DD-PBE0 run on H2O impurity (one molecule, intact or as two OH) in amorphous 2:1:1 In-Ga-Zn oxide, at a site beside a void where it rests at charge 0 as two hydroxyls, with O bonded to In at 2.15 Å, In at 2.18 Å, In at 2.45 Å, and O bonded to Zn at 1.95 Å, In at 2.11 Å, Fermi level at the conduction band minimum, against water vapour (remark: a learned potential made the glass; not checked against measurements, and a related check on crystals missed; without dispersion; one site in one model) finished: energy required to form the defect in charge state 0 = -0.67 eV
harmonic transition-state theory on rev-vdW-DF2 run on CH3CH(CH3)OH(ads) → CH3C(CH3)OH(ads) + H(ads) on Ir(111) at a F precoverage of 11.6 nm⁻², in-plane cell area 1.03 nm² (remark: this method missed its lab check on clean surfaces' barriers; the barrier may be too low, as DFT didn't follow the whole path; any barrier to entering the layer is left out; may be too fast, as any rise to the separated fragments isn't counted) finished: log10 of the reactive sticking coefficient at 300 °C, neglecting site blocking by the layer = 0.0
B2GP-PLYP-D3(BJ)//ωB97X-D3(BJ) run on gas-phase ion-pair formation e⁻ + Ni(CO)3(NMe3) → Ni(CO)3⁻ + NMe3⁺ + e⁻ (remark: not checked against measurements; spin-contaminated) finished: 0 K thermochemical limit for the reaction = 8.08 eV
DFT (r2SCAN) run on InGaZnO4 [P2/m, #10], point defect Ir_Ga, chemically ordered cations, lowest-energy relaxed structure in each charge state (remark: the supercell may bias an open shell's anisotropy; not checked against measurements) finished: lowest principal value of the defect elastic dipole, q = +1, Fermi energy at the valence-band maximum (expansion positive) = 4.2 eV, second-largest principal value of the elastic dipole tensor Pij at q = +1 with the Fermi level at the valence band edge (positive sign for expansion) = 8.5 eV, P_max(q = +1, EF = E_VBM), largest eigenvalue of the elastic dipole tensor (positive = expansion) = 9.7 eV
rev-vdW-DF2 run on Co–F bond cleavage in adsorbed CoF on Co(0001), leaving Co* and F* (remark: this method puts whole depositions too far uphill) finished: ΔEr (each adsorbed species calculated separately) = 0.32 eV
DFT (r2SCAN) run on Ti at the Σ17 (530)[001] STGB in bcc Mo, lowest-energy site, one solute atom per 0.87 nm² finished: d_min(Ti-Mo) at the Ti solute = 2.68 angstrom, Q_Bader(Ti solute) = 1.22 e, Voronoi cell volume of the Ti solute = 16.4 Å3
LDA on r²SCAN+rVV10 geometries run on MoN(0001)/w-GaN(0001)/MoN(0001) junction in short circuit with Mo termination of both electrodes, 8 cation planes thick, NiAs-type MoN strained to fit the film, single domain (remark: the same calculation in HSE06 missed its lab check; an interface reacted; carriers spilled into the film in r2SCAN+rVV10, so barriers and fields reflect a pinned band edge, not the interface; in GaN, electron barriers came out too high and hole barriers too low) finished: φBn at the interface where P points from the electrode into the film = -0.29 eV, electron barrier Φe at the interface with positive bound polarization charge = 0.23 eV, hole barrier Φh at the interface with negative bound polarization charge = 2.23 eV, EF − EV at the interface that the polarisation points towards = 1.72 eV
CCSD(T)//ωB97X-D3(BJ) run on gas-phase dissociative electron attachment e⁻ + GeH2(OMe)2 → GeH(OMe)2 + H⁻ (remark: not checked against measurements) finished: 0 K thermochemical limit for the reaction = 2.87 eV
LAK + Boltzmann transport with a constant mean free path run on CaGe [Cmcm, #63], geometry optimized at the r²SCAN level, axis convention c < a < b (remark: not checked against measurements) finished: transverse Lorentz-force magnetoresistance Δρ/ρ (mean over three axes, B × MFP = 100 T nm) = 0.68 %, transverse Lorentz-force magnetoresistance Δρ/ρ (mean over three axes, B × MFP = 1000 T nm) = 36 %, orbital magnetoresistance with field parallel to current (average of three axes, B times mean free path = 100 T nm) = 0.21 %, orbital magnetoresistance with field parallel to current (average of three axes, B times mean free path = 1000 T nm) = 6.2 %
DFT (r2SCAN) run on amorphous multicomponent oxide with In, Ga and Zn cations in a mole ratio of 2:3:1, O atom (neighbours Ga at 1.85 Å (which has 5 O), Zn at 2.11 Å (4 O), In at 2.14 Å (4 O), Zn at 2.16 Å (4 O); 3.32 Å from the defect) at an O vacancy (charge +1; the missing O was bonded to 1 In, 1 Ga and 1 Zn; nearest metals In at 1.9 Å, Zn at 2.3 Å, Ga at 2.6 Å, In at 3.0 Å and In at 3.2 Å) (remark: a learned potential made the glass; this form is never the stable one in HSE06) finished: atomic s spin population ρs in the PAW sphere = 0.004 electrons, p contribution to the atom's net spin in its projector augmented-wave (PAW) sphere = 0.046 electrons
DFT (PBEsol) run on wurtzite Al0.67Sc0.33N with B on 8.33% of the cation sites, (0001) film at +3% biaxial strain, one quasi-random Al28Sc16B4N48 cell (remark: not checked against measurements) finished: static k value perpendicular to the c-axis at fixed strain = 11.22, κ33 (static, fixed strain) = 21.66
transition-state theory on rev-vdW-DF2//r²SCAN+rVV10 run on clean Ru(0001), (1,3-cyclohexadiene)(p-cymene)ruthenium adsorbed on a full inhibitor layer of acetylacetone (enol) (bound by Hacac → C5H7O2* + ½ H2; 2.5 per nm²), 1.57 nm² supercell, gas pressure 10 Pa (remark: not checked against measurements; with estimated vibrations) finished: log₁₀ of the equilibrium fractional surface coverage of the undissociated molecule at 250 °C, reactions excluded = -7.3
DFT (PBEsol) run on (2×1)-reconstructed Si(100) surface with each dimer capped by one OH and one H and all OH on the same side of the row, band of the rock of CH3 bonded to Si (mixed with the antisymmetric Si-C stretch of CH3 bonded to Si; the 2nd highest in wavenumber of 3 such; 2 modes per cell) at the reacting site after the step O-H* + SiMe3(NMe2) → O-SiMe3* + HNMe2, in-plane cell area of 1.2 nm² (remark: not checked against measurements; the product may have lower forms) finished: IR intensity per cell with the field normal to the surface = 0.5 km/mol
PBE0-D3(BJ)//ωB97X-D3(BJ) run on the gas-phase dissociative ionization e⁻ + GaF(NH2) → Ga(NH2)⁺ + F + 2 e⁻ (remark: not checked against measurements) finished: 0 K thermochemical limit for the reaction = 11.92 eV
DFT (r2SCAN) run on amorphous In-Zn oxide (In:Zn = 5:1), O atom (bonded to 3 In and 1 Zn; 2.78 Å from the defect) at an O vacancy holding one H (charge +1; as H on metal; the missing O was bonded to 3 In and 1 Zn; nearest metals In at 2.0 Å, Zn at 2.5 Å, In at 2.6 Å, In at 2.8 Å and In at 3.0 Å) (remark: such values missed their lab check; a learned potential made the glass) finished: ¹⁷O quadrupole coupling constant (C_Q) = 4.04 MHz, EFG asymmetry parameter η = 0.23
rev-vdW-DF2 run on (001) face of bare monoclinic WO3, ordered monolayer of the carboxylic acid C13H26O2 (R-COOH → RCOO* + H*, R = dodecyl, H* on a surface anion) (remark: this kind of calculation missed its lab check; at one density or more, protons moved, so the layer isn't quite the equation's product) finished: grafting density σ with the lower energy per molecule (tested at 1.84 and 3.69) = 3.69 molecules/nm²
r²SCAN+rVV10 run on WF6 adsorbed on bare monoclinic HfO2(001), coverage 0.95 per nm², intact (remark: not checked against measurements; the surface is metastable, as it has a lower form; at best metastable, as a reacted form is lower in r2SCAN+rVV10; a bond of the surface opens) finished: adsorption energy, defined as E(adsorbate/surface) − E(surface) − E(free adsorbate) = -3.71 eV
scalar-relativistic r²SCAN run on neutral C atom interacting with a neutral Ag atom in vacuum, lowest state found, V(r)/(Z_1Z_2e²/4πε_0r) (remark: not checked against measurements) finished: Coulomb screening function at an internuclear distance of 1.6 Å = -0.000177, Coulomb screening function at an internuclear distance of 1.8 Å = -0.000772
r²SCAN+rVV10 run on amorphous Al2O3 with 7.2 OH/nm², reaction OH* + FC6H4NH2 → C6H5FN* + H2O, A = 1.11 nm² per cell (remark: this method missed its lab check on barriers; one patch of a glass that a learned potential made; the slab has a lower form) finished: surface reaction barrier starting from the adsorbed state = 1.56 eV, apparent activation energy relative to the separated reactants = 0.12 eV
hybrid DFT (HSE06) run on beta-Ga2O3 [C2/m], H on O's site, threefold (two tetrahedral Ga neighbors) O site, charge +1 finished: on-site IFC of H (softest axis) = 2.1 eV/Å², H self-force constant in the principal direction of intermediate stiffness = 4.3 eV/Å², on-site spring constant k_max of hydrogen in the direction of greatest stiffness = 8.2 eV/Å²
DD-PBE0 run on amorphous In-Zn-O (In:Zn = 1:5) (remark: a learned potential made the glass) finished: high-frequency relative permittivity (ε∞) = 3.95
ωB97M-V//ωB97X-D3(BJ) run on e + ZrCl4(PH3) → PH3 + ZrCl4+ + 2e (dissociative ionization, gas phase) (remark: not checked against measurements) finished: 0 K thermochemical limit for the reaction = 11.67 eV
harmonic transition-state theory on rev-vdW-DF2 run on the reaction acac* → CH3CCHC(CH3)O* + O* on Al-terminated RuAl(100), acac: acetylacetonate (remark: this method missed its lab check on barriers) finished: log10 of the forward rate constant in s⁻¹ at 200 °C = 6.7, log10 of the forward rate constant in s⁻¹ at 300 °C = 7.9, log10 of the forward rate constant in s⁻¹ at 400 °C = 8.7, log10 of the reverse rate constant in s⁻¹ at 300 °C, per site at unit coverages = 5.8
ωB97M-V//r²SCAN+rVV10 run on Mn2(CO)10 on the (101) face of low-cristobalite SiO2 bearing 4.9 single silanol groups per nm², 0.61 intact molecules per nm² (remark: the same calculation in r2SCAN+rVV10 missed its lab check) finished: adsorption energy, defined as E(adsorbate/surface) − E(surface) − E(free adsorbate) = -0.73 eV